Calculated properties

non-crystalline InGaZnO$_{4}$, O atom (bonded to 4 In; 3.06 Å from the defect) at interstitial H (charge +1; as a hydroxyl; nearest metals Ga at 2.3 Å, Zn at 2.5 Å, Zn at 2.5 Å, In at 2.6 Å and Zn at 2.7 Å) by DFT-r2SCAN (remark: such values missed their lab check; a learned potential made the glass) -> quadrupole coupling C_Q of ¹⁷O 3.61 MHz, field-gradient asymmetry η 0.31